We ran PBE force theorem, mean field on HNi9 (I4/mmm) (transition: Curie) and found that its mean-field Curie temperature by the force theorem is 365 K.
We ran DFT-r2SCAN on C2ScTi (R-3m) and found that its energy of formation is -0.63 eV/atom.
We ran DFT-HSE06 on F23Mn12 (Imm2) and found that its band gap by HSE06 is 1.61 eV.
When AlF5K2 (P4/mmm) is calculated with DFT-r2SCAN, the net moment is 0.00 μB/atom.